r2SCAN run on amorphous oxide of Ga and Zn in the atomic ratio 5:1, Ga atom (bonded to 5 O; 3.92 Å from the defect) at an O vacancy (charge +2; the missing O was bonded to 2 Ga and 1 Zn; nearest metals Ga at 2.1 Å, Ga at 2.5 Å, Zn at 2.6 Å, Ga at 2.9 Å and Ga at 3.3 Å) (remark: such values missed their lab check; a learned potential made the glass; includes a lasting rearrangement of the glass; the sign means little, as η is near 1) finished: ⁷¹Ga quadrupolar coupling constant C_Q = 7.9 MHz, η_Q = 0.95
transition-state theory on HSE06-D3(BJ)//r2SCAN+rVV10 run on InN (101̄0) surface, otherwise clean, reaction CH3* + H* → CH4(g) (recombinative desorption) at two top atoms that face each other across a trough (In-CH3 and N-H), 1.61 nm² simulation cell (remark: r2SCAN+rVV10 missed its lab check on barriers) finished: log10[k(400 °C)/s⁻¹] = 1.0, log10[k(550 °C)/s⁻¹] = 3.2, log10[k(700 °C)/s⁻¹] = 4.7
G0W0@ωB97X-D3(BJ)//ωB97X-D3(BJ) run on gaseous InCl(NMe2), name: chloro(dimethylamido)indium (remark: not checked against measurements) finished: binding energy of occupied level 13, counted from the highest, with levels of like energy grouped = 16.6 eV, binding energy of occupied level 14, counted from the highest, with levels of like energy grouped = 16.9 eV, binding energy of occupied level 15, counted from the highest, with levels of like energy grouped = 20.3 eV, binding energy of occupied level 16, counted from the highest, with levels of like energy grouped = 20.9 eV, binding energy of occupied level 17, counted from the highest, with levels of like energy grouped = 22.7 eV, binding energy of occupied level 18, counted from the highest, with levels of like energy grouped = 23.7 eV
HSE06 on r2SCAN geometries run on amorphous In-Ga-Zn-O (In:Ga:Zn = 2:1:3), O atom (bonded to 2 In and 2 Zn at 1.99 to 2.23 Å), defect-free, melt-quenched sample 5 (remark: such values missed their lab check; a learned potential made the glass) finished: C_Q(¹⁷O) = 2.62 MHz
rev-vdW-DF2 run on fluorinated monoclinic ZrO2(-111), with 18.0 F per nm², band of the antisymmetric Zr-F stretch of F bonded to three Zr (mixed with the Zr-F stretch of F bonded to two Zr; one mode per cell), 1.3 nm² cell (remark: such values missed their lab check in r2SCAN+rVV10) finished: harmonic frequency = 504 cm^-1
PBEsol run on monoclinic HfO₂, manganese dopant on a hafnium site, net charge: -2, number of unpaired electrons: 5 finished: interatomic distance r(Mn–O) to the 7th closest O atom = 2.40 Å, bond-stretching force constant k between Mn and its 7th closest O atom = -0.5 eV/Å²
HSE06 on r2SCAN geometries run on amorphous In-Ga-Zn-O (In:Ga:Zn = 1:2:1), O atom (bonded to 3 In and 1 Ga at 1.86 to 2.32 Å), defect-free, melt-quenched sample 5 (remark: such values missed their lab check; a learned potential made the glass; the sign means little, as η is near 1) finished: C_Q(¹⁷O) = -2.51 MHz
HSE06 on r2SCAN geometries run on amorphous Ga-Zn oxide (Ga:Zn = 1:1), Ga atom (bonded to 4 O; 3.59 Å from the defect) at interstitial H (charge +1; as a hydroxyl; nearest metals Zn at 2.3 Å, Zn at 2.4 Å, Zn at 2.4 Å, Zn at 2.6 Å and Ga at 3.6 Å) (remark: such values missed their lab check; a learned potential made the glass) finished: ⁷¹Ga quadrupolar coupling constant C_Q = -28.1 MHz
LAK on r2SCAN geometries run on amorphous oxide of Ga and Zn in the atomic ratio 2:1, Ga atom (bonded to 4 O and 1 H; to 4 O without the defect; 2.04 Å from the defect) at interstitial H (charge -1; as H on metal; nearest metals Ga at 1.6 Å, Ga at 2.0 Å, Ga at 2.5 Å, Ga at 3.1 Å and Zn at 3.4 Å) (remark: such values missed their lab check; a learned potential made the glass; usually not the lowest form at this charge) finished: ⁷¹Ga quadrupolar coupling constant C_Q = -16.4 MHz
rev-vdW-DF2 run on reaction Al(CH3)* → Al* + CH3* on Al-terminated Al3Ta(110) precovered with 17.2 Al per nm², periodic surface cell of 1.4 square nanometres (remark: the saddle has no imaginary mode on a rigid slab) finished: Al-C bond length in the transition state (breaking bond) = 2.43 Å, transition-state net Bader charge of the adsorbate = -0.63 e, zero-point vibrational energy correction to the forward reaction barrier = -0.02 eV
r2SCAN run on O vacancy with added S near the amorphous SiO₂/amorphous InGaZnO₄ interface, 0.7 Å deep in a-InGaZnO₄, measured from interface 2 (remark: one site in one model; a metastable level in HSE06; the glass itself may hold the carrier; the same calculation in HSE06 missed its lab check) finished: Fermi level above the amorphous InGaZnO₄ VBM at which charge states +1 and 0 have equal formation energy = 0.34 eV
r2SCAN ΔSCF on r2SCAN+rVV10 geometries run on clean Rh(111) surface, O atom (bonded to Mo) of intact adsorbed MoOCl4, adsorbed at a surface density of 1.01 × 10¹⁴ per cm² (remark: not checked against measurements; at best metastable, as a reacted form is lower) finished: O 1s BE shift, initial-state part (adsorbate-free surface WF added, reference: O bonded to Mo in gas-phase MoOCl₄) = -1.32 eV
rev-vdW-DF2 run on bare (0001) surface of α-Al₂O₃, band of the antisymmetric deformation of CH3 bonded to N (mixed with the umbrella of CH3 bonded to N; 8 modes per cell) at the reacting site after the step SiMe2(NMe2)2 → SiMe2(NMe2)* + NMe2*, slab model with a cell area of 1.4 nm² (remark: not checked against measurements; other bonds also changed, which the equation doesn't show; the product may have lower forms) finished: infrared band strength per cell for out-of-plane polarisation = 21 km/mol
r2SCAN-D4//ωB97X-D3(BJ) run on encounter complex for gas-phase conversion of HfH₃(CH₃O) and BH₃ into HfH₄ and BH₂OCH₃ by ligand exchange, multiplicity = 1 (remark: not checked against measurements) finished: relative enthalpy at 298 K (vs. separated reactants) = -249.1 kJ mol⁻¹
LAK with a full core hole on r2SCAN geometries run on amorphous oxide of Ga and Zn in the atomic ratio 1:2, O atom (neighbours Zn at 1.93 Å (which has 4 O), Zn at 2.02 Å (4 O), Zn at 2.04 Å (4 O), Ga at 2.11 Å (5 O)), no defects, quench no. 7, restructured to lower energy, spectral broadening 1 eV, energy calibration based on the experimental peak position of ZnO (remark: such values missed their lab check; a learned potential made the glass) finished: oxygen K-edge XAS onset (0.25 Mb cross-section threshold) = 531.52 eV, centre of gravity of the oxygen K-edge X-ray absorption spectrum over 528–548 eV = 538.66 eV, O K-edge XANES peak energy (peak 1 of 4) = 533.2 eV, position of the 2nd of 4 oxygen K-edge absorption peaks = 536.7 eV, O K-edge XANES peak position (peak 3 of 4) = 539.6 eV, 4th peak energy in O K-XANES (of 4 peaks) = 542.1 eV
LAK on r2SCAN geometries run on amorphous oxide of Ga and Zn in the atomic ratio 1:5, O atom (bonded to 1 Ga and 2 Zn; 1.83 Å from the defect) at interstitial H (charge +1; as a hydroxyl; nearest metals Zn at 2.4 Å, Ga at 2.5 Å, Zn at 2.6 Å, Ga at 2.6 Å and Zn at 2.8 Å) (remark: such values missed their lab check; a learned potential made the glass) finished: C_Q(¹⁷O) = 3.38 MHz